Computed values

Mg5ZnO6 in Amm2, V_O^{0} center (site 5 of 6), 48-atom supercell, referenced to the pure elements / SevenNet-l3i5 (machine-learned potential) / E_f 5.59 eV
GaAlAs2 in P3m1, V_Al^{0} center (site 2 of 3), 48-atom supercell, referenced to the pure elements / PET-OMat-S (machine-learned potential) / E_f 3.45 eV
HfO2 in P42/nmc, Li_i^{0} center, 24-atom supercell, O-rich conditions / MACE-MPA-0 (machine-learned potential) / E_f 0.55 eV
SnSi3O8 in Cmmm, neutral O vacancy (next to 3 Si), 24-atom cell, from the pure elements / DFT (r2SCAN) / E_f 6.72 eV
KNaI2 in R-3m, K_Na^{0} center, 28-atom supercell, referenced to the pure elements / DFT-PBE (remark: doubtful: it includes the strain energy of another functional's geometry) / E_f -0.25 eV
TaNb2Al9 in Immm, neutral Nb vacancy, 36-atom cell, from the pure elements / DFT (r2SCAN) / E_f 2.85 eV
PdNiP in P31m, C_i^{0} center, 27-atom supercell, referenced to the pure elements / LAK (remark: doubtful: it includes the strain energy of another functional's geometry) / E_f 5.18 eV
Li3Ti8O16 in P-4m2, V_O^{0} center (site 2 of 4), 27-atom supercell, referenced to the pure elements / MACE-MPA-0 (machine-learned potential) / E_f 5.37 eV
In2MnFeO6 in P-6m2, V_O^{0} center (next to 3 Fe), 30-atom supercell, referenced to the pure elements / DFT (LDA) (remark: doubtful: it includes the strain energy of another functional's geometry) / E_f 3.42 eV
Sc2O2Se in I4/mmm, V_Se^{0} center, 45-atom supercell, referenced to the pure elements / PET-OMat-S (machine-learned potential) / E_f 3.00 eV
eta-W3Mn3C, C_i^{0} center, 28-atom supercell, referenced to the pure elements / DFT-PBEsol / E_f 1.52 eV
In4Sb3As in P-43m, V_In^{0} center, 32-atom supercell, referenced to the pure elements / DFT (LDA) (remark: doubtful: it includes the strain energy of another functional's geometry) / E_f 2.78 eV